We ran r2SCAN+rVV10 on Y6LaTe8 (space group #225) and found that its bare conduction-electron plasma energy E_p is 3.91 eV, its ħω of the lowest plasmon is 15.71 eV, its α_s (opaque sample) is 56 %, its luminous transmittance T_lum for a 10 nm thin film is 72 % and its average imaginary part of the interband relative permittivity (800–2500 nm) is 3.7. We ran r²SCAN on Pt3PdSc4 (space group #123) and found that its bare conduction-electron plasma energy E_p is 6.48 eV, its ħω of the lowest plasmon is 11.91 eV, its plasmonic quality factor −ε_1/ε_2 at 633 nm is 0.87, its α_s (opaque sample) is 35 %, its luminous transmittance T_lum for a 10 nm thin film is 55 % and its hyperbolic bandwidth is 0.00 eV. When Sc2BiSb (space group P63/mmc) is calculated with r2SCAN+rVV10, the bare conduction-electron plasma energy E_p is 2.39 eV, the lowest unscreened intraband plasma energy over electric-field directions is 2.13 eV, the ħω of the lowest plasmon is 15.55 eV, the α_s (opaque sample) is 55 %, the luminous transmittance T_lum for a 10 nm thin film is 24 % and the hyperbolic bandwidth is 0.00 eV. When In2Cu4Ti3 (space group #164) is calculated with r²SCAN, the bare conduction-electron plasma energy E_p is 2.71 eV, the lowest unscreened intraband plasma energy over electric-field directions is 2.66 eV, the ħω of the lowest plasmon is 14.25 eV, the α_s (opaque sample) is 48 %, the luminous transmittance T_lum for a 10 nm thin film is 25 % and the hyperbolic bandwidth is 0.00 eV. When V3W (space group Fm-3m) is calculated with r²SCAN, the bare conduction-electron plasma energy E_p is 5.34 eV, the ħω of the lowest plasmon is 10.86 eV, the α_s (opaque sample) is 37 %, the luminous transmittance T_lum for a 10 nm thin film is 19 % and the average imaginary part of the interband relative permittivity (800–2500 nm) is 49. We ran r²SCAN on Ir7Mg (space group #225) and found that its bare conduction-electron plasma energy E_p is 7.49 eV, its plasmonic quality factor −ε_1/ε_2 at 633 nm is 0.73, its α_s (opaque sample) is 21 %, its luminous transmittance T_lum for a 10 nm thin film is 12 % and its average imaginary part of the interband relative permittivity (800–2500 nm) is 78. We ran r²SCAN on Ga2PdY5 (space group #55) and found that its bare conduction-electron plasma energy E_p is 1.92 eV, its lowest unscreened intraband plasma energy over electric-field directions is 1.33 eV, its ħω of the lowest plasmon is 12.80 eV, its plasmonic quality factor −ε_1/ε_2 at 633 nm is 0.31, its α_s (opaque sample) is 45 % and its luminous transmittance T_lum for a 10 nm thin film is 33 %. We ran r²SCAN on Ho2AlSi2 (space group Immm) and found that its bare conduction-electron plasma energy E_p is 4.13 eV, its lowest unscreened intraband plasma energy over electric-field directions is 3.19 eV, its ħω of the lowest plasmon is 15.54 eV, its α_s (opaque sample) is 49 %, its luminous transmittance T_lum for a 10 nm thin film is 22 % and its hyperbolic bandwidth is 0.00 eV.